Simulation summary

In2Ag12AlGa (No. 139) was studied in DFT-r2SCAN, where its density of states N(E) averaged over approximately E_F ± 0.4 eV equals 0.290 states/eV per atom and its InAg6Al–InAg6Ga mixing energy (P4/mmm endmembers as reference) equals 0.798 meV atom⁻¹.
Se incorporated on the S sublattice (Se_S) (next to 1 S) in BaPd2S4 (No. 11) (1-in-32 replacement) was studied in DFT-HSE06, where its computed widest DOS gap near the Fermi level E_F equals 1.821 eV and its computed ε(lowest unoccupied) − ε(highest occupied) equals 1.821 eV.
K3TiCl6 (R-3) was studied in PET-OMat-S (machine-learned potential), where its heat of formation equals -2.00 eV per atom.
Mg4Te3SO16 (No. 215) was studied in DFT-HSE06, where its computed bandgap energy equals 4.82 eV.
Within PBEsol+D3(BJ), a neutral Zn vacancy in CdZnO2 (I-42d) (32-atom cell, from the pure elements) (remark: doubtful: it includes the strain energy of another functional's geometry) is found to have a defect formation energy of 6.34 eV.
the Fe2Ir3Zn(110) surface (No. 123) (t_film = 3.8 Å) was studied in DFT-HSE06, where its density of states N(E) averaged over approximately E_F ± 0.2 eV equals 0.464 states/eV per atom, its near-E_F spin polarization equals -6.77 % and its largest atomic spin magnetic moment equals 3.569 μ_B.
InAlSe2 (No. 160) was studied in DFT-PBEsol, where its min. optical phonon freq. at Γ (imag. as negative) equals 43.12 cm⁻¹.
Within DFT-PBEsol, ZrMo6P4 (No. 187) is found to have a heat of formation of -0.68 eV per atom.
Cs2ClF (No. 123) was studied in DFT-HSE06, where its computed bandgap energy equals 6.41 eV.
Within DFT (LDA), the Zr2FeIn(110) surface (No. 123) (t_film = 8.9 Å) (remark: doubtful: it includes the strain energy of another functional's geometry) is found to have a surface energy per unit area of 1.66 J/m^2.
Al incorporated on the Si sublattice (Al_Si) (site 2 of 3) in La2VPt3Si4 (No. 115) (1-in-16 replacement) was studied in DFT-r2SCAN, where its density of states N(E) averaged over approximately E_F ± 0.4 eV equals 0.467 states/eV per atom, its near-E_F spin polarization equals 7.09 %, its total magnetization of the cell equals 8.778 μ_B and its largest atomic spin magnetic moment equals 2.077 μ_B.
Within PET-OMat-S (machine-learned potential), MgAgCuIn (No. 216) is found to have a min. optical phonon freq. at Γ (imag. as negative) of 83.77 cm⁻¹.
A neutral vacancy on the Mn sublattice (V_Mn) in Mg3MnN3 (No. 63) (calculated in a cell of 28 atoms) was studied in BEEF-vdW, where its total magnetization of the cell equals 1 μ_B and its largest atomic spin magnetic moment equals 0.911 μ_B.
Within DFT-r2SCAN, ScHf3Al8 (No. 8) is found to have an a of 9.131 Å, a lattice constant b of 15.82 Å and a c-axis length of 9.136 Å.
the SrCa2Au(110) surface (No. 99) (t_film = 8.0 Å) was studied in r2SCAN+SOC, where its work function equals 2.70 eV.
Ag7AuGa2Sb (No. 8) was studied in DFT-HSE06, where its computed bandgap energy equals 0.00 eV.